First-principles data

Calculations on an oxygen-for-nitrogen substitution next to a lithium-for-gallium substitution (O(N)–Li(Ga)) in GaN (charge +1, spin 1, about C1 symmetry, nucleus: Ga with 4 N at 1.93 to 1.95 Å, 1.95 Å from the atom with the most spin, the 2nd highest in isotropic coupling's size of 3 such) with DD-PBE0 on HSE06 geometries yield a CQ(⁶⁹Ga) of 13.5 MHz and a N↑ − N↓ in the atom's Voronoi cell of -0.004 electrons. Calculations on a tin-for-gallium substitution next to a lithium-for-gallium substitution (Sn(Ga)–Li(Ga)) in beta-Ga2O3 (C2/m) (charge 0, spin 1/2, on the Ga site with 6 O at a mean 2.00 Å and the Ga site with 6 O at a mean 2.00 Å, about C1 symmetry, nucleus: Ga with 4 O at 1.81 to 1.90 Å, 1.9 Å from the atom with the most spin) with HSE yield a CQ(⁶⁹Ga) of 23.9 MHz, a η_EFG of 0.47, a N↑ − N↓ in the atom's Voronoi cell of -0.005 electrons, an atomic s spin population ρs (PAW sphere) of -0.005 electrons, a l = 1 component of the spin population in the atom's PAW sphere of -0.010 electrons and a d contribution to the site's PAW-sphere spin magnetisation of 0.006 electrons. With PBEsol on HSE06 geometries, we obtain for Ga on Zn's site next to Li on Zn's site in InGaZnO4 (P2/m) (Ga and Zn ordered in rows, charge +1, spin 1/2, about C1 symmetry, nucleus: Ga with 5 O at 1.87 to 2.15 Å, part of the defect, 4.14 Å from the atom with the most spin) a CQ(⁶⁹Ga) of 7.94 MHz and a N↑ − N↓ in the atom's Voronoi cell of 0.000 electrons. With r²SCAN on HSE06 geometries, we obtain for a vacant aluminum site next to a gallium-for-aluminum substitution (Va(Al)–Ga(Al)) in AlN (charge -2, spin 1/2, about Cs symmetry, nucleus: Ga with 4 N at 1.91 to 1.95 Å, part of the defect, 1.92 Å from the atom with the most spin) a CQ(⁶⁹Ga) of -15.2 MHz and a N↑ − N↓ in the atom's Voronoi cell of -0.004 electrons.